Nb2 O10 Zr3 (space group C2/m, monoclinic) by DFT-PBEsol → average of the 7 shortest interatomic distances from the Nb site 2.149 Å
Hf1 Nb1 Si4 Zr2 (space group Pm, monoclinic) by DFT-r2SCAN → average of the 7 shortest interatomic distances from the Nb site 2.718 Å